Q: What does r²SCAN give for monoclinic Fr2(NH3)H2 in Cm, monoclinic?
A: The E(VB) − E(VB−1) is 0.31 eV.

Task: estimate the r²SCAN result for monoclinic Cs3La2YO6 in C2/m, monoclinic.
Answer: E(VB) − E(VB−1) 0.02 eV

Task: estimate the r²SCAN result for orthorhombic SrY2S4 in Pnma, orthorhombic.
Answer: E(VB) − E(VB−1) 0.02 eV

Q: What does r²SCAN give for monoclinic Na3Sc2SbSe6 in C2/m, monoclinic?
A: The E(VB) − E(VB−1) is 0.56 eV.

Task: estimate the r2SCAN+rVV10 result for triclinic C4H12N4O7Zn in P-1, triclinic.
Answer: E(VB) − E(VB−1) 0.04 eV

Q: What does r²SCAN give for cubic LiSrLaTeO6 in F-43m, cubic?
A: The E(VB) − E(VB−1) is 0.00 eV.

Q: What does r2SCAN+rVV10 give for tetragonal Li2HgSiTe4 in I-42m, tetragonal?
A: The E(VB) − E(VB−1) is 0.00 eV.

Q: What does r2SCAN+rVV10 give for trigonal Cs3RbHg2Cl8 in P-3m1, trigonal?
A: The E(VB) − E(VB−1) is 0.00 eV.

Q: What does r²SCAN give for monoclinic NaZnInF4 in P21/m, monoclinic?
A: The E(VB) − E(VB−1) is 0.66 eV.

Task: estimate the r²SCAN result for NaAgS2O3·H2O in Pc.
Answer: E(VB) − E(VB−1) 0.45 eV

Task: estimate the r2SCAN+rVV10 result for monoclinic K2BaSn2S4 in C2/m, monoclinic.
Answer: E(VB) − E(VB−1) 1.34 eV

Q: What does r²SCAN give for trigonal Fr3Lu(PO4)2 in P-3m1, trigonal?
A: The E(VB) − E(VB−1) is 0.00 eV.

Task: estimate the r²SCAN result for Tl2PdPt3S6 in P-3m1.
Answer: E(VB) − E(VB−1) 0.42 eV

Q: What does r²SCAN give for tetragonal KSbF6 in P42/mcm, tetragonal?
A: The E(VB) − E(VB−1) is 0.00 eV.

Task: estimate the r²SCAN result for trigonal BaPdMoO6 in P312, trigonal.
Answer: E(VB) − E(VB−1) 0.41 eV

Q: What does r²SCAN give for Na3PO4 in Pmn21?
A: The E(VB) − E(VB−1) is 0.00 eV.

Q: What does r²SCAN give for trigonal Bi2CdO6 in P321, trigonal?
A: The E(VB) − E(VB−1) is 0.00 eV.

Task: estimate the r²SCAN result for SrPb(CN2)Cl2 in Cm.
Answer: E(VB) − E(VB−1) 0.65 eV

Q: What does r2SCAN+rVV10 give for orthorhombic RbLiPm2Se4 in Cmcm, orthorhombic?
A: The E(VB) − E(VB−1) is 0.00 eV.

Q: What does r²SCAN give for CaInAlF6 in P312?
A: The E(VB) − E(VB−1) is 2.69 eV.

Task: estimate the r²SCAN result for monoclinic AgBiMoO5 in C2/c, monoclinic.
Answer: E(VB) − E(VB−1) 1.23 eV

Task: estimate the r2SCAN+rVV10 result for monoclinic C10H16N2O4 in P21, monoclinic.
Answer: E(VB) − E(VB−1) 0.04 eV

Task: estimate the r²SCAN result for KHg2InF8 in P-1.
Answer: E(VB) − E(VB−1) 0.01 eV

Q: What does r²SCAN give for La3BiO4Se3 in Amm2?
A: The E(VB) − E(VB−1) is 0.06 eV.